[DFT (r2SCAN)] Cu2Au3Sn in P1: ρ = 13.89 g/cc, mean distance to the closest neighbouring atom = 2.655 angstrom, a-axis length = 5.117 angstrom, b-axis lattice constant = 5.133 angstrom, lattice parameter c = 5.213 angstrom, average nearest-neighbor distance around Au (CN = 12) = 2.930 angstrom
[DFT (PBEsol)] CoNi2Ga in P4/mmm: ρ = 9.280 g/cc, mean distance to the closest neighbouring atom = 2.484 angstrom, average nearest-neighbor distance around Co (CN = 12) = 2.497 angstrom, average nearest-neighbor distance around Ni (CN = 12) = 2.497 angstrom
[DFT (PBEsol)] CdZn2HgSTe3 in Amm2: ρ = 6.228 g/cc, mean distance to the closest neighbouring atom = 2.552 angstrom, a-axis length = 4.341 angstrom, b-axis lattice constant = 8.587 angstrom, lattice parameter c = 12.28 angstrom, average nearest-neighbor distance around Hg (CN = 4) = 2.754 angstrom
[DFT (r2SCAN)] Rb6Tl3AsP2 in C2: ρ = 4.510 g/cc, mean distance to the closest neighbouring atom = 3.146 angstrom, a-axis length = 10.21 angstrom, b-axis lattice constant = 13.22 angstrom, lattice parameter c = 6.934 angstrom, β angle of the conventional unit cell = 96.55 °
[hybrid DFT (HSE06)] Mg2Zn3S4O in C2: ρ = 3.450 g/cc, mean distance to the closest neighbouring atom = 2.173 angstrom, a-axis length = 11.80 angstrom, b-axis lattice constant = 5.303 angstrom, lattice parameter c = 8.348 angstrom, β angle of the conventional unit cell = 134.2 °
[DFT (r2SCAN)] PdPtNi2Si2 in P2_1/m: ρ = 10.42 g/cc, mean distance to the closest neighbouring atom = 2.318 angstrom, a-axis length = 6.035 angstrom, b-axis lattice constant = 3.551 angstrom, lattice parameter c = 7.066 angstrom, β angle of the conventional unit cell = 90.11 °
[DFT (r2SCAN)] La2Ir2AlGa2 in Cm: ρ = 9.463 g/cc, mean distance to the closest neighbouring atom = 2.710 angstrom, a-axis length = 10.74 angstrom, b-axis lattice constant = 4.150 angstrom, lattice parameter c = 7.353 angstrom, β angle of the conventional unit cell = 117.5 °
[hybrid DFT (HSE06)] HfZrTi2Fe4Ir4Ga4 in I-42m: ρ = 12.22 g/cc, mean distance to the closest neighbouring atom = 2.604 angstrom, a-axis length = 6.052 angstrom, lattice parameter c = 12.15 angstrom, average nearest-neighbor distance around Hf (CN = 8) = 2.653 angstrom, average nearest-neighbor distance around Zr (CN = 8) = 2.665 angstrom
[DFT (r2SCAN)] TaTi5In2 in I4/mmm: ρ = 7.414 g/cc, mean distance to the closest neighbouring atom = 2.834 angstrom, a-axis length = 4.709 angstrom, lattice parameter c = 13.13 angstrom, average nearest-neighbor distance around Ti (CN = 8) = 2.857 angstrom, average nearest-neighbor distance around Ta (CN = 8) = 2.798 angstrom
[hybrid DFT (HSE06)] Ba8Pd4TeS3 in C2/m: ρ = 5.143 g/cc, mean distance to the closest neighbouring atom = 3.242 angstrom, a-axis length = 13.12 angstrom, b-axis lattice constant = 13.12 angstrom, lattice parameter c = 9.269 angstrom, β angle of the conventional unit cell = 135.0 °
[hybrid DFT (HSE06)] B4AsP3 in P-43m: ρ = 3.647 g/cc, mean distance to the closest neighbouring atom = 1.976 angstrom, a-axis length = 4.581 angstrom, average nearest-neighbor distance around P (CN = 4) = 1.968 angstrom, average nearest-neighbor distance around As (CN = 4) = 2.033 angstrom
[r2SCAN+D3(BJ)] HfZrSeSTe2 in C2/m: ρ = 6.468 g/cc, mean distance to the closest neighbouring atom = 2.740 angstrom, a-axis length = 26.55 angstrom, b-axis lattice constant = 3.828 angstrom, lattice parameter c = 6.633 angstrom, β angle of the conventional unit cell = 104.4 °
[DFT (r2SCAN)] Y4Zr4Bi3Sb in Amm2: ρ = 7.738 g/cc, mean distance to the closest neighbouring atom = 3.099 angstrom, a-axis length = 6.108 angstrom, b-axis lattice constant = 6.109 angstrom, lattice parameter c = 16.90 angstrom, average nearest-neighbor distance around Sb (CN = 9) = 3.122 angstrom
[r2SCAN+D3(BJ)] Zr2NiPdBi2 in Pmm2: ρ = 9.221 g/cc, mean distance to the closest neighbouring atom = 2.688 angstrom, average nearest-neighbor distance around Ni (CN = 9) = 2.714 angstrom, average nearest-neighbor distance around Pd (CN = 9) = 2.729 angstrom
[hybrid DFT (HSE06)] Ir4SbAs3Te4 in P1: ρ = 11.15 g/cc, mean distance to the closest neighbouring atom = 2.551 angstrom, a-axis length = 6.229 angstrom, b-axis lattice constant = 6.230 angstrom, lattice parameter c = 6.240 angstrom, average nearest-neighbor distance around As (CN = 4) = 2.541 angstrom
[r2SCAN+rVV10] ZrTiSn2Te8 in Cm: ρ = 6.177 g/cc, mean distance to the closest neighbouring atom = 2.821 angstrom, a-axis length = 16.38 angstrom, b-axis lattice constant = 4.031 angstrom, lattice parameter c = 11.38 angstrom, β angle of the conventional unit cell = 90.32 °